Computed values

formula & space group & system & functional & remark & surface energy per unit area [J m-2] \\
\hline
CrNiN2 & I-42d & (110) surface, 7.6 Å film & r²SCAN & doubtful: it includes the strain energy of another functional's geometry & 1.88 \\
TiRuPtAl & P4mm & (110) surface, 11.1 Å film & DFT-LDA & doubtful: it includes the strain energy of another functional's geometry & 1.82 \\
Co$_{4}$LaCaGe$_{4}$(101) & P4/mmm & 3.7 Å film & GGA-PBEsol & - & 1.61 \\
Cu$_{3}$Ni(110) & P4/mmm & 3.5 Å film & r²SCAN & - & 1.94 \\
Au2AgAl & P4/mmm & (110) surface, 6.6 Å film & HISS & doubtful: it includes the strain energy of another functional's geometry & 0.96 \\
BaCaZn & P4/mmm & (110) surface, 10.9 Å film & r²SCAN & - & 0.44 \\
Sn$_{2}$SSe$_{2}$Te(110) & Imm2 & 10.9 Å film & GGA-PBEsol & - & 0.28 \\
Zr$_{2}$ScMg(110) & P4mm & 4.5 Å film & PET-MAD-S 1.6 (machine-learned potential) & - & 1.24 \\
BaNiSi & Cmce & (001) surface, 3.8 Å film & BEEF-vdW & doubtful: it includes the strain energy of another functional's geometry & 0.96 \\
Ga$_{2}$AuPdCa(100) & P4/nmm & 8.4 Å film & MS0 & doubtful: it includes the strain energy of another functional's geometry & 1.11 \\
In$_{3}$Pd$_{4}$Mg$_{2}$(11$\bar{2}$0) & P$\bar{3}$m1 & 6.8 Å film & HSE & doubtful: it includes the strain energy of another functional's geometry & 0.91 \\
Ti$_{3}$CN$_{2}$(010) & Cmcm & 12.7 Å film & r2SCAN+rVV10 & - & 1.96 \\
Ru$_{3}$Nb$_{5}$(110) & P4/mmm & 4.5 Å film & WC & doubtful: it includes the strain energy of another functional's geometry & 2.45 \\
sodium zinc arsenate (NaZnAsO$_{4}$) & I$\bar{4}$ & (100) face, 7.7 Å film & SevenNet-l3i5 (machine-learned potential) & - & 0.59 \\
Pb$_{3}$Li$_{8}$(110) & C2/m & 12.1 Å film & SevenNet-0 (machine-learned potential) & - & 0.56 \\
Sc5CN4 & I4/m & (001) surface, 4.5 Å film & r²SCAN & - & 1.37 \\